monoclinic Al7P6Sb (Cm), at 1 GPa
functional: r2SCANh
computed band gap Eg: 1.28 eV

tetragonal LaGaH4F2 (I4/mmm), on the lattice of LuGaH4F2
functional: EV93
computed band gap Eg: 1.91 eV

tetragonal WIn2OF5 (I4mm), at 6 GPa
functional: r2SCAN
computed band gap Eg: 0.00 eV

LiN3 (R-3m), +1.12% shear strain between [0001] and [1-100]
functional: HSE06
computed band gap Eg: 4.83 eV

Au4Si3Sb (I4/mmm)
functional: PBEsol
computed band gap Eg: 0.00 eV

monoclinic C8H20AuF6N4P (C2/m), at 1 GPa
functional: HSE06+D3
computed band gap Eg: 4.72 eV

PtZr (Pm-3m)
functional: AM05
computed band gap Eg: 0.00 eV
expt.: PtZr (A3): band gap = 0 eV (a metal, no gap)

rhombohedral SrMgPt4Sn2 (R-3m), +1% uniaxial strain along [0001]
functional: PBEsol
computed band gap Eg: 0.00 eV